optB88-vdW//rev-vdW-DF2 run on the reaction cyclo[CH2CH2CH2CH2CH]* → cyclo[CH2CH2CH2CHCH]* + H* on Al/Ni-terminated NiAl(110) (remark: the same calculation in rev-vdW-DF2 missed its lab check) finished: activation energy from the adsorbed reactant = 0.72 eV
HSE06 on r2SCAN+rVV10 geometries run on a parallel bilayer of MoS2 in AbA BcB stacking, under a vertical pressure of 4 GPa, sites lettered from the bottom, anions in capitals (remark: not checked against measurements) finished: theoretical VBM–CBM gap = 1.3 eV
ωB97M-V//r2SCAN+rVV10 run on amorphous SiO2 with 4.1 OH per nm², reaction Mo(CO)6 → Mo(CO)5* + CO at a full inhibitor layer of 2,2,6,6-tetramethyl-3,5-heptanedione (enol) (bound by Hthd + OH* → C11H19O2* + H2O; 1.4 per nm²), less one molecule per cell,, 1.45 nm² cell (remark: not checked against measurements; one patch of a glass that a learned potential made; the slab has a lower form) finished: reaction energy before product desorption, relative to the separated reactants = -0.13 eV, overall energy change of reaction from isolated reactants to isolated products = 0.16 eV
transition-state theory with Eckart tunneling on r2SCAN-D4//ωB97X-D3(BJ) run on gas-phase reaction C6H5NH2 + SiH(NH2)3 → H2 + Si(NH2)3(NHC6H5), second reactant: a molecular model of a hydride on nitride; surface modeled: silicon nitride (remark: not checked against measurements) finished: log10 of the bimolecular rate constant in cm³/(molecule·s) at 100 °C (high-pressure limit) = -33.4, log10 of the bimolecular rate constant in cm³/(molecule·s) at 200 °C (high-pressure limit) = -29.9, log10 of the bimolecular rate constant in cm³/(molecule·s) at 300 °C (high-pressure limit) = -27.5, log10 of the bimolecular rate constant in cm³/(molecule·s) at 400 °C (high-pressure limit) = -25.8
PBEsol run on perovskite SrTiO3 with 2 substitutional Y_Sr and 1 V_Sr in 8 formula units, lowest arrangement found, stress-free, space group Pmm2, pseudocubic axes a ≤ b ≤ c, single domain at 0 K and fixed strain (remark: the same calculation in r2SCAN+rVV10 missed its lab check; the cell is polar, so this may be a frozen ferroelectric's response; omits the quantum motion that keeps real SrTiO3 non-polar) finished: differential permittivity along b averaged over fields from −1 to +1 MV/cm = 78.1, P(1 MV/cm) − P(0) along b = 6.83 μC/cm², stored energy density U under an electric field of 1 MV/cm along b = 3.31 J/cm³
rev-vdW-DF2 run on CH3O adsorbed on Al-terminated γ-TiAl(110), slab cell with a surface area of 1.37 nm² finished: WF at 8.8 per nm² = 2.60 eV, average Bader charge per adsorbate at a coverage of 8.8 nm⁻² = -0.96 e
r2SCAN run on polar orthorhombic (Pca21) HfO2 with Ce on 6.25% of the cation sites, clamped to the polar phase's (111) plane at +2% biaxial strain, in its own lowest orientation, one quasi-random Hf30Ce2O64 cell (remark: not checked against measurements) finished: total energy relative to the ferroelectric orthorhombic (Pca2_1) film = 0.0 meV per formula unit
PBEsol on HSE06 geometries run on ordered Hf0.5Zr0.5O2 in #7, vacancy on the oxygen sublattice, polar orthorhombic phase, Hf and Zr in alternate (001) planes, charge +1, spin 1/2, on the O site with 1 Hf and 2 Zr at a mean 2.11 Å, about C1 symmetry, nucleus: O with 2 Zr at 2.06 to 2.13 Å and 1 Hf at 2.15 Å, 2.13 Å from the atom with the most spin finished: a_iso(¹⁷O) = -7.05 MHz, axial component of the ¹⁷O hyperfine tensor, (A∥ − A_iso)/2 = -2.84 MHz, e²qQ/h for ¹⁷O = 0.71 MHz, Voronoi spin population of the atom = 0.044 electrons
LAK + defect scattering theory run on Ru2Al3 in #139, chlorine incorporated on the aluminum sublattice, Al (2a) site (remark: not checked against measurements) finished: orientationally averaged specific residual resistivity (dilute limit) = 36.3 μΩ cm per at.%
HSE06 run on H interstitial near the amorphous HfO2/amorphous Al2O3 interface, 4.5 Å from interface 2 in a-HfO2, bonded to 1 O for q = +1 and to 2 Hf for q = -1 (remark: one site in one model; shallow levels aren't counted) finished: thermodynamically stable charge state with EF at the valence band maximum of amorphous HfO2 = 1 e, stable charge q with the Fermi energy at the amorphous HfO2 conduction-band edge = -1 e
r2SCAN+rVV10//rev-vdW-DF2 run on reaction Ru(dmbd)(CO)3* → Ru(CH3C(CH)C(CH2)CH3)(CO)3* + H* on Ru(0001) precovered with 0.6 dmbd per nm², 1.59 nm² cell, dmbd: 2,3-dimethylbutadiene (remark: the same calculation in rev-vdW-DF2 missed its lab check on clean surfaces' barriers; DFT didn't follow the whole path) finished: apparent activation barrier, referenced to the gas-phase reactant = -4.44 eV, transition-state energy relative to that on the clean surface, both referenced to the gas phase = -0.22 eV
RPBE ΔSCF on r2SCAN+rVV10 geometries run on bare Mo(110) surface, Mo atom (in ClMoO2; bonded to 2 O and Cl, and to 3 Mo of the surface) of reacted MoO2Cl2 (split into ClMo (on Mo), 2 × O (on Mo) and Cl (on Mo)), surface coverage 0.89 nm⁻² (remark: not checked against measurements; other products may be lower; less sure for a transition metal in a compound) finished: Mo 3d5/2 CLS (reference: Mo bonded to 2 O and 2 Cl in MoO2Cl2 gas, adsorbate-free surface WF added) = -6.94 eV
scalar-relativistic PBE0 run on an isolated pair of neutral Sn and Ba atoms, lowest electronic state found, head-on collision, by centre-of-mass energy (remark: not checked against measurements) finished: turning-point distance for a collision energy of 1 eV = 2.346 Å, turning-point distance for a collision energy of 3 eV = 2.172 Å, turning-point distance for a collision energy of 10 eV = 1.911 Å, turning-point distance for a collision energy of 30 eV = 1.627 Å, turning-point distance for a collision energy of 100 eV = 1.292 Å, turning-point distance for a collision energy of 300 eV = 1.011 Å
ωB97M-V//ωB97X-D3(BJ) run on dissociative electron attachment to gas-phase Se(CF3) giving Se⁻ + CF3 (remark: not checked against measurements) finished: thermochemical threshold at 0 K = 0.69 eV
r2SCAN run on non-crystalline In–Ga–Zn oxide with [In]:[Ga]:[Zn] = 4:2:3, In atom (neighbours O at 2.06, 2.13, 2.20, 2.26 and 2.33 Å; nearest metal Zn at 3.05 Å; 2.18 Å from the defect) with the most spin in its sphere at an O vacancy (charge +1; the missing O was bonded to 4 In; nearest metals In at 2.2 Å, In at 2.3 Å, In at 2.4 Å, In at 2.5 Å and In at 3.2 Å) (remark: not checked against measurements; a learned potential made the glass; it may ionize in a larger cell; this method's Ga and In couplings were 30 to 70% too small in two measured radicals; the isotropic part lacks core polarization; this form is never the stable one in HSE06) finished: isotropic hyperfine interaction with the indium-115 nucleus = 1246 MHz, principal ¹¹⁵In hyperfine coupling constant of least magnitude = 1222 MHz, principal ¹¹⁵In hyperfine coupling constant of intermediate magnitude = 1223 MHz, principal value of A(¹¹⁵In) with the largest magnitude = 1292 MHz
r2SCAN run on amorphous In-Ga-Zn oxide (In:Ga:Zn = 2:2:1), In atom (with a share of the trapped electrons; neighbours O at 2.12, 2.16, 2.23, 2.29 and 2.41 Å; nearest metal In at 2.87 Å; 3.69 Å from the defect) at interstitial H (charge -1; as a hydroxyl; nearest metals Ga at 2.6 Å, In at 2.6 Å, Ga at 2.6 Å, In at 2.7 Å and Ga at 3.1 Å) (remark: such values missed their lab check, which had only other elements; a learned potential made the glass; it may ionize in a larger cell; metals trap two of the electrons, and in HSE06 such forms are almost never as stable as charge +1; the sign means little, as η is near 1) finished: ¹¹⁵In quadrupolar coupling constant C_Q = 199 MHz, EFG tensor asymmetry = 1
RPBE//r2SCAN+rVV10 run on amorphous HfO2 surface with a starting OH density of 6.7 nm⁻², of which 1.7 nm⁻² has been replaced by chlorine, reaction OH(surface) + HCl(g) → Cl(surface) + H2O(g), 1.20 nm² slab cell (remark: not checked against measurements; a rebuilt layer, which a real surface needn't reach; one patch of a glass that a learned potential made) finished: mean energy of reaction for building up this coverage from zero = -0.51 eV, ΔEr averaged over the coverage interval starting at 0.8 nm⁻² and ending at this coverage = -0.37 eV
r2SCAN+rVV10 run on otherwise H-terminated Ge(110), band of the rock of SiH2 bonded to Ge and Si (mixed with the rock of SiH3 bonded to Si; one mode per cell) at the reacting site after the step Si2H6(g) → Si2H5* + H* (at two bonded surface atoms (bare Ge and bare Ge)), 1.4 nm² per periodic cell (remark: the product may have lower forms; less sure, as it couples to atoms that were held) finished: relative weight of the specified vibration in the band = 68 %
rev-vdW-DF2 run on W(110) with adsorbed NH2 and no other surface species or termination layer, not dissociated, surface concentration 0.88E14 cm-2 (remark: the same calculation in r2SCAN+rVV10 missed its lab check; at best metastable, as a reacted form is lower in r2SCAN+rVV10) finished: adsorption energy E_ads (negative = exothermic) = -3.95 eV
HISS run on one F atom replacing one O atom in a-InGaZnO4 at a reduced density of 4.75 g/cm³, O site originally coordinated by Ga (1.82 Å) and two In (2.06 and 2.11 Å) (remark: a learned potential made the glass; not checked against measurements; one site in one model) finished: reaction energy ΔE for V_O (charge 0) + ½F2 → filled site (charge +1) with EF at the conduction band minimum (negative if favourable) = -4.11 eV, reaction energy ΔE for V_O (charge +2) + ½F2 → filled site (charge +1) with EF at the conduction band minimum (negative if favourable) = -4.95 eV
r2SCAN run on Cl at the coincidence interface of Ir(111) with Ta-terminated WC-type TaN(0001), most stable site, one solute atom per 1.02 nm², matched at 16:13 surface cells, rotated by 13.9°, TaN strained by 2.7% and 2.7% (remark: an idealized interface, with no sites tried inside the TaN) finished: minimum Cl-Ir distance from the solute = 2.29 Å, minimum Cl-Ta distance from the solute = 2.35 Å, QTAIM charge of the Cl solute = -0.56 e, Cl solute Voronoi volume = 15.4 Å^3
PBEsol run on Ca2SnO4 in Pbca finished: static dielectric constant (at 0 K) = 13
ωB97X-D3(BJ) run on gaseous IrMe(CO)2⁺, doublet, cation of: dicarbonyl(methyl)iridium finished: min. Ir-C distance (centre to ligand) = 1.981 Å, largest Ir–C separation between centre and ligand = 2.057 Å, smallest C–Ir–C bond angle = 89 deg, maximum C–Ir–C valence angle = 178 deg
rev-vdW-DF2//r2SCAN+rVV10 run on pristine (100) surface of TiN, RuO4 adsorbed on a full inhibitor layer of butanethiol (bound by BuSH → C4H9S* + ½ H2; 5.6 per nm²), less one molecule per cell,, in-plane cell area 1.78 nm² (remark: not checked against measurements; its electronic state is in doubt; the adsorbed precursor is ionized, so this holds only at about one per cell; the reference layer relaxed to a lower form) finished: molecular adsorption energy (negative if bound) = -0.68 eV